DFT results

wurtzite GaN (P63mc), Li on Ga's site next to Si on Ga's site, charge +1, spin 1, about C1 symmetry, nucleus: Ga with 4 N at 1.93 to 1.95 Å, 1.95 Å from the atom with the most spin by r²SCAN on HSE06 geometries (remark: the isotropic part lacks core polarization; in a test radical the isotropic part was over 25% off the all-electron value) → A_iso(⁶⁹Ga) -49.3 MHz, ⁶⁹Ga anisotropic hyperfine parameter b (A∥ = a + 2b) -0.62 MHz